- V7Ru (Im-3m), Nb substituting for V (next to 8 V), 1 in 28: hybrid DFT (HSE06) substitution energy 0.4 eV
- RbK5P2 (P3m1), (11-20) surface, 8.5 Å film: DFT-PBEsol surface energy 0.3 J/m2
- Pb2STe (C2/m, #12), (001) face, film thickness 7.2 Å: DFT (r2SCAN) electron affinity 3.9 eV
- Cu6Zn5Ge (P2/m, #10): DFT (r2SCAN) shortest distance between two atoms 2.549 Å
- BaAuO2 (P63/mmc, #194), (11-20) face, film thickness 4.2 Å: WC (remark: doubtful: it includes the strain energy of another functional's geometry) surface energy 0.4 J/m2
- strontium scandate (SrSc2O4) (Fd-3m, #227), substitutional mercury on the scandium site, 1 of 8 replaced: DFT-PBEsol calculated widest gap near the Fermi level 2.014 eV, calculated gap between filled and empty levels 0.000 eV
- Ta3W12Mo (C2/m, #12), substitutional zirconium on the tungsten site (site 5 of 6), 1 of 36 replaced: r2SCAN+D3(BJ)+SOC density of states within about 0.4 eV of the Fermi level 0.402 states/eV per atom
- In3Se2S (P3m1, #156), substitutional iodine on the selenium site (site 1 of 4), 1 of 12 replaced: SG4 calculated widest gap near the Fermi level 0.303 eV, calculated gap between filled and empty levels 0.000 eV
- Ca3RhZn3 (P-1, #2), substitutional strontium on the calcium site (8-fold site), 1 of 12 replaced: DFT (r2SCAN) density of states within about 0.4 eV of the Fermi level 0.562 states/eV per atom
- CaIrO4 (P21/c), Pt substituting for Ir, 1 in 4: HSEsol net spin moment of the cell 3 μB, largest spin moment on one atom 1.142 μB
- V2PtNi8 (C2/m, #12), (100) face, film thickness 12.4 Å: vdW-DF3-opt2 (remark: doubtful: it includes the strain energy of another functional's geometry) surface energy 3.1 J/m2
- Hf3Sn5B4N4 (Cm, #8): MS0 density of states within about 0.4 eV of the Fermi level 0.290 states/eV per atom
- MnFe4Pt2Ni3 (P4mm, #99), substitutional copper on the nickel site (site 3 of 3), doped with 16.7% copper: DFT (r2SCAN) density of states within about 0.4 eV of the Fermi level 0.649 states/eV per atom, spin polarisation near the Fermi level -56.81 %, net spin moment of the cell 37.14 μB, largest spin moment on one atom 3.706 μB
- In6TeS2Se3 (Cm, #8), freestanding sheet, 1-layer-thick film: r2SCAN+D3(BJ) calculated band gap 1.9 eV
- BaGa2Si2 (Cmcm, #63): DFT (r2SCAN) lattice constant a 4.281 Å, lattice constant b 10.74 Å, lattice constant c 9.972 Å, density 4.821 g/cm³, mean distance to the nearest neighbour 2.630 Å, shortest distance between two atoms 2.413 Å
- Hf2Nb3C5 (C2/m, #12), substitutional tungsten on the niobium site (site 2 of 2), 1 of 9 replaced: mBEEF (remark: doubtful: it includes the strain energy of another functional's geometry) substitution energy 1.7 eV